First-principles data

r²SCAN gives the recoil ejection of Cl from the surface of Si(111), with one H on each top Si atom, then modified (H replaced by Cl: 5.2 per nm²) (kick along the outward normal to the Cl atom, which has 1 Cl-Si bond to the surface and is outermost, 1.15 nm² cell at 0 K) (remark: this method missed its lab check on differences between elements' cohesive energies) a neutral Cl removal energy at frozen geometry of 4.08 eV.
LAK ΔSCF on r²SCAN geometries gives a Ga atom (neighbours O at 1.87, 1.89, 1.92, 2.05 and 2.18 Å; nearest metal Zn at 3.08 Å; 2.62 Å from the defect) at interstitial H (charge +1; as a hydroxyl; nearest metals Ga at 2.4 Å, Zn at 2.4 Å, Ga at 2.6 Å, Ga at 3.1 Å and Ga at 3.2 Å) in amorphous oxide of Ga and Zn in the atomic ratio 5:1 (remark: not checked against measurements; a learned potential made the glass; without the cell's charged background, about 0.2 eV higher per unit of positive charge) a core-electron binding energy shift ΔCEBE of Ga 2p from the Ga mean in the defect-free film of 0.52 eV.
harmonic transition-state theory on optB88-vdW//rev-vdW-DF2 gives the reaction Mo(N(CH3)2)2* + H* → Mo(N(CH3)2)* + HN(CH3)2* on Mo/N-terminated β-Mo2N(001) (remark: the same calculation in rev-vdW-DF2 missed its lab check on barriers; the saddle is only one stage's, and another may be higher; DFT didn't follow the whole path) a log10 of the forward rate constant in s⁻¹ at 200 °C, per site at unit coverages of -5.5, a log10 of the forward rate constant in s⁻¹ at 300 °C, per site at unit coverages of -2.2, a log10 of the forward rate constant in s⁻¹ at 400 °C, per site at unit coverages of 0.1 and a log10 of the reverse rate coefficient in s⁻¹ per surface site at 300 °C, for unit coverages of the reacting species of 7.4.
LAK predicts that NiRhP (space group P4/nmm) (r2SCAN structure) has a specific Sharvin conductance, (001) plane of 0.224 ×10¹⁵ S/m², a specific Sharvin conductance, (100) plane of 0.247 ×10¹⁵ S/m², a specific Sharvin conductance, (110) plane of 0.239 ×10¹⁵ S/m², a specific Sharvin conductance, (101) plane of 0.236 ×10¹⁵ S/m² and a specific Sharvin conductance, (111) plane of 0.235 ×10¹⁵ S/m².
r²SCAN+rVV10//rev-vdW-DF2 predicts that the reaction RhCl(PF3)2* → Rh(PF3)2* + Cl* on Rh(211) (remark: the same calculation in rev-vdW-DF2 missed its lab check; it probably has a faster way to split; the slab's lower magnetic state isn't used) has a saddle-point energy with respect to the gaseous reactant of -4.73 eV.
HSE06-D3//r²SCAN+rVV10 gives HCl adsorbed on GaN(0001), with NH2 on three in four of the top Ga atoms and NH3 on the rest (coverage 0.95 per nm², reacted: split into Cl (unbound) and H (on N), 1 Cl-H bond opened) (remark: not checked against measurements; the slab has an unscreened polarization field; other products may be lower) a reactive adsorption energy E_ads vs. gas-phase adsorbate (more negative = stronger binding) of -1.24 eV.
HSE06+D3(BJ)//r²SCAN+rVV10 gives a 2-atom Cu cluster on monolayer WSe2 (unreacted with the surface) (remark: the same calculation in r2SCAN+rVV10 missed its lab check) an energy of the heaped or upright form less the flat-lying form of -0.09 eV.
ωB97M-V//ωB97X-D3(BJ) gives gaseous La(SH)3 (name: tris(sulfanyl)lanthanum) an energy of the relaxed cation relative to the cation at the neutral geometry of -1.18 eV and an energy of the optimised anion relative to the vertically formed anion of -0.19 eV.